Computed values

Formula	Space group	Case	Theory	Remark	Result
rubidium zinc chloride	Pnma	(001) surface	r²SCAN+rVV10	-	ionization energy 6.43 eV
Ac4TeSeS4	P2/m	-	r²SCAN+rVV10	-	bulk modulus 56 GPa
Sr2MnCu2N	Cmmm	-	r2SCAN meta-GGA	-	bulk modulus 56 GPa
lanthanum monoxide	P3m1	-	r2SCAN meta-GGA	-	volume 17.4 Å³/atom
ScInTe2	R-3m	compare: mixture	DFT-LDA	-	volume in LDA 27.95 Å³ per atom; formation energy in LDA -0.847 eV per atom
Cu2B4O7	I41cd	-	r²SCAN+U	-	energy of formation -2.12 eV/atom
LiAlTi2O6	R3	-	r2SCAN meta-GGA	-	bulk modulus 166 GPa
Cs2BaSiO4	C2/m	(111) surface	DFT-LDA	perhaps lowered by a distortion	surface energy 0.52 J/m2
ordered Sn0.25Ge0.25Si0.5	I-42d	-	r2SCAN meta-GGA	-	density 4.26 g/cm³; energy above competing phases 100 meV/atom; cohesive energy 4.01 eV/atom
Ba3In2As4	Pnnm	-	HSEsol	-	net moment 0.00 μB/atom
yttrium oxyorthogermanate	C2/c	carriers: electrons	HSE06 with spin-orbit coupling where it matters, at 300 K	-	density-of-states mass of the electrons in HSE06 0.47 mₑ
osmium digermanide	Cmce	-	r²SCAN+rVV10	-	net moment 0.00 μB/atom
Hf5CN4	I4/m	-	r2SCAN meta-GGA	-	calculated band gap 0.00 eV
copper indium ditelluride	I-42d	(110) surface	r²SCAN+rVV10	-	ionization energy 4.83 eV
Ag6Be2GaSn2MoTe12	Fmm2	-	HSE06 hybrid DFT	-	calculated band gap 0.00 eV
CdSb2O6	P312	(11-20) surface	r2SCAN meta-GGA	-	surface energy 1.98 J/m2
Ba2BeAl2Si3O12	R3	-	r2SCAN meta-GGA	-	energy of formation -3.18 eV/atom
YCu2ScTe2Se2	P3m1	-	HSE06 hybrid DFT	-	calculated band gap 1.42 eV
Ca3Zn3Al10Te20	P1	-	HSE06 hybrid DFT	-	calculated band gap 2.06 eV
MnAuCd	I4mm	-	r2SCAN meta-GGA	-	net moment 1.49 μB/atom
Mg19TiO20	Cmmm	-	r2SCAN meta-GGA	-	volume 9.4 Å³/atom
TiNi2Pt10Zn3	P4/mmm	(201) surface	r2SCAN meta-GGA	-	surface energy 1.96 J/m2
K2MgAu9	Pmm2	-	r2SCAN meta-GGA	-	energy of formation -0.30 eV/atom
Cu16Cd8GeSi8Te7S24	Cm	-	r²SCANh	-	calculated band gap 0.76 eV